Calculated properties

1. layered LiCoO2 (R-3m), neutral lithium interstitial, 28-atom cell: WC (remark: doubtful: the moment doesn't fit the electron count, so bands are partly filled on this k-mesh) theoretical widest band gap in the vicinity of the Fermi level 0.930 eV, theoretical energy gap between occupied and unoccupied states 0.000 eV
2. SnSi2Ge (Fmm2): PET-OMAD-S (machine-learned potential) bulk modulus K 61 GPa
3. WS2, tellurium at the sulfur position in a sheet, 1 in 24: DFT-PBEsol cell length a 3.157 Å, thickness t measured between outermost atomic centres 3.592 Å, average nearest-neighbor distance at the 3-coordinate dopant site 2.708 Å, areal strain based on area per atom 0.707 %
4. Fe2Ni3 (R-3m), (10-11) surface plane, 6.4 Å film: DFT-PBEsol ⟨dNN⟩ 2.381 Å, slab thickness between the outermost nuclei 5.736 Å, smallest interatomic separation 2.360 Å
5. CrN (P-6m2): r2SCAN+rVV10 near-Fermi-level density of states (DOS, window half-width ≈ 0.2 eV) 0.700 states/eV per atom, Fermi-surface average of vF 3.337 10⁵ m/s
6. Sn2SiGe3 (P3m1), aluminum at the tin position (next to 3 Ge and 1 Si), 1 in 8: DFT-PBEsol substitutional energy 0.1 eV
7. TaNbN2 (Imm2), (100) surface plane, 4.4 Å film: DFT-PBEsol ⟨dNN⟩ 2.091 Å, slab thickness between the outermost nuclei 2.798 Å, smallest interatomic separation 2.032 Å
8. Ga2PAs (P3m1), neutral arsenic interstitial, 36-atom cell, from the pure elements: DFT-PBEsol formation energy 3.1 eV